We ran HSE on Mg4Se3Te (space group Cm) (+1% uniaxial strain along [010]) and found that its calculated electronic band gap is 3.0 eV.
When monoclinic CdHgSeTe₃Zn₂ (space group Cm, no. 8) is calculated with sX-LDA, the calculated electronic band gap is 0.9 eV.
We ran GGA-PBEsol on orthorhombic YZn₂Zr (space group Amm2, no. 38) and found that its calculated electronic band gap is 0.0 eV.
When rhombohedral GaMg₃O₆Sc (space group R3m, no. 160) is calculated with DD-r²SCANH, the calculated electronic band gap is 5.9 eV.
When tetragonal CdCuY (space group I4mm, no. 107) is calculated with HSE, the calculated electronic band gap is 0.0 eV.
When orthorhombic Li₂NbO₆Ta (space group Amm2, no. 38) (+1% biaxial strain parallel to (001)) is calculated with vdW-DF2, the calculated electronic band gap is 3.0 eV.
We ran HSE on Cs2TiF4Cl2 (space group C2/m) and found that its calculated electronic band gap is 5.0 eV.
When Ca2ScNbO6 (space group Fm-3m) is calculated with WC, the calculated electronic band gap is 2.8 eV.
We ran HSE on In3Al2P3As2 (space group R3m) and found that its calculated electronic band gap is 1.4 eV.
We ran HSE on Ac2O3 (space group P-3m1) (at 12 GPa) and found that its calculated electronic band gap is 5.2 eV.
When tetragonal CdLi₂O₄Ti (space group I4̄, no. 82) is calculated with PBEsol+U, the calculated electronic band gap is 3.0 eV.
We ran HSE on trigonal O₂Sc₂Se (space group P3̄m1, no. 164) (uniaxial [0001] strain of -2%) and found that its calculated electronic band gap is 2.3 eV.
When trigonal Al₃NP₂ (space group P3m1, no. 156) (at a pressure of 5 GPa) is calculated with B3PW91, the calculated electronic band gap is 1.4 eV.
When SrN3Cl (space group P21/m) is calculated with HSE, the calculated electronic band gap is 5.6 eV.
When monoclinic CdHgMgSe₄Zn (space group Pm, no. 6) is calculated with evGW0@r²SCAN, the calculated electronic band gap is 1.7 eV.
When orthorhombic Cs₃S₂Se₂Ta (space group Fmm2, no. 42) ((001) plane strained biaxially by +2%, remaining dimensions unchanged) is calculated with TASK, the calculated electronic band gap is 3.6 eV.
We ran MS2 on beta-tungsten (+2.4% biaxial strain parallel to (110)) and found that its calculated electronic band gap is 0.0 eV. Experiment gives unstrained W (β, Pm-3n) a band gap of 0 eV (a metal, no gap).
We ran HSE on rhombohedral InS₆Sb₂Sc (space group R3m, no. 160) (-1.5% biaxial strain parallel to (0001)) and found that its calculated electronic band gap is 1.0 eV.
We ran DFT-LDA on triclinic As₃Ca₂N₈P (space group P1, no. 1) and found that its calculated electronic band gap is 2.5 eV.
When TaVCN (space group P63mc) is calculated with PBEsol+DMFT, the calculated electronic band gap is 0.0 eV.
When rhombohedral KORb (space group R3̄m, no. 166) is calculated with HSE, the calculated electronic band gap is 2.8 eV.
When Ta2Mo (space group P-3m1) is calculated with r²SCAN, the calculated electronic band gap is 0.0 eV.
When tetragonal AlCuW (space group P4/nmm, no. 129) is calculated with HSE, the calculated electronic band gap is 0.0 eV.
We ran PBE0+SOC on trigonal Ba₃HfO₉PbSn (space group P3m1, no. 156) and found that its calculated electronic band gap is 3.8 eV.